r²SCAN-L predicts that VC (space group P-6m2) has a total magnetic moment per atom of 0.38 μ_B/atom.

HSE06 hybrid DFT predicts that the (10-10) surface of In2AlAs3 (space group P63mc) (10.9 Å film) has an EA of 3.89 eV.

DFT (PBEsol) gives a (110)-oriented half-Heusler ZrNiBi surface (4.4 Å thick film) an E_surf of 1.20 J m⁻².

r2SCAN meta-GGA gives a neutral Zr-on-I antisite (3-fold site) in Zr6BI12 (space group R-3) (38-atom cell) a density of states within about 0.4 eV of the Fermi energy of 0.282 states/eV per atom.